- tetragonal LuOs$_2$Ge$_2$ [I4/mmm]: r²SCAN net magnetic moment μ 0.00 μB per atom
- trigonal tin ditelluride [P$\bar{3}$m1]: r²SCAN net magnetic moment μ 0.00 μB per atom
- Li2PtH3 [Immm]: r²SCAN net magnetic moment μ 0.00 μB per atom
- orthorhombic trisodium borate [Cmcm]: r²SCAN net magnetic moment μ 0.00 μB per atom
- trigonal LiNiSb$_2$ [P$\bar{3}$m1]: r²SCAN net magnetic moment μ 0.00 μB per atom
- trigonal vanadia [P321]: r²SCAN+rVV10 net magnetic moment μ 0.00 μB per atom
- Zn2VPO6 [R3]: r²SCAN+U (remark: the magnetic order is undecided) net magnetic moment μ 0.20 μB per atom
- zinc(II) selenide: r²SCAN+rVV10 net magnetic moment μ 0.00 μB per atom
- orthorhombic PdPt$_2$Tl$_3$ [Cmmm]: r²SCAN+rVV10 net magnetic moment μ 0.00 μB per atom
- monoclinic ThTe$_2$Br$_2$ [C2/m]: r²SCAN+D4 net magnetic moment μ 0.00 μB per atom
- GeBr4 [I-43m]: r²SCAN+rVV10 net magnetic moment μ 0.00 μB per atom
- monoclinic RbSbO$_2$ [C2/c]: r²SCAN+rVV10 net magnetic moment μ 0.00 μB per atom
- trigonal Li$_2$PtN [P$\bar{3}$m1]: r²SCAN net magnetic moment μ 0.00 μB per atom
- Mo2Ir6B [P-3m1]: r²SCAN net magnetic moment μ 0.00 μB per atom
- cubic Na$_3$AgBr$_4$ [Pm$\bar{3}$m]: r²SCAN+rVV10 net magnetic moment μ 0.00 μB per atom
- triclinic Be$_{18}$NbWO$_{22}$F$_3$ [P1]: r²SCAN net magnetic moment μ 0.00 μB per atom
- tetragonal Y$_2$AsTeS$_2$ [P$\bar{4}$m2]: r²SCAN+rVV10 net magnetic moment μ 0.00 μB per atom
- orthorhombic Li$_2$Ge [Cmcm]: r²SCAN net magnetic moment μ 0.00 μB per atom
- trigonal LaNiF$_7$ [P312]: r²SCAN+U net magnetic moment μ 0.00 μB per atom
- monoclinic strontium monoaluminate: r²SCAN net magnetic moment μ 0.00 μB per atom
- tetragonal Li$_2$HgIn$_2$ [I4/mmm]: r²SCAN+rVV10 net magnetic moment μ 0.00 μB per atom
- rhombohedral Pb$_3$BeF$_8$ [R3]: r²SCAN+rVV10 net magnetic moment μ 0.00 μB per atom
- NiBi2 [Fm-3m]: r²SCAN+rVV10 net magnetic moment μ 0.00 μB per atom
- trigonal Rh$_2$InSn$_2$ [P$\bar{3}$m1]: r²SCAN net magnetic moment μ 0.00 μB per atom
- cubic V$_{14}$RuAs [Pm$\bar{3}$m]: r²SCAN net magnetic moment μ 0.00 μB per atom
- rhombohedral MgTi$_2$O$_3$ [R$\bar{3}$m]: r²SCAN net magnetic moment μ 0.00 μB per atom
- orthorhombic TaWB$_2$ [Amm2]: r²SCAN net magnetic moment μ 0.00 μB per atom
- tetragonal (NF$_4$)(BrF$_4$) [I$\bar{4}$]: r²SCAN+D4 net magnetic moment μ 0.00 μB per atom
- PSF3 [P-3m1]: r²SCAN+rVV10 net magnetic moment μ 0.00 μB per atom
- BaIBr [Pnma]: r²SCAN+rVV10 net magnetic moment μ 0.00 μB per atom
- tetragonal SrIrSi [P4/nmm]: r²SCAN net magnetic moment μ 0.00 μB per atom
- rhombohedral KTa$_3$O$_5$F$_6$ [R32]: r²SCAN net magnetic moment μ 0.00 μB per atom